formula	space group	case	theory	remark	lattice thermal conductivity κ_L at 300 K in the mass-only approximation for defect scattering [W m-1 K-1]	κ_lat at 300 K with the defect modeled as a pure force-constant perturbation [W m-1 K-1]
3C-silicon carbide	F-43m, no. 216	Cu_C center, neutral, 3 unpaired electrons, 1e20 defects/cm³	PBEsol (partly with r2SCAN force constants) + T-matrix and Boltzmann transport	the same calculation in r2SCAN missed its lab check; leaves out scattering by the defect's spin or reorientation; may not be converged in the phonon mesh; from a small supercell, whose images affect the defect strongly	238	225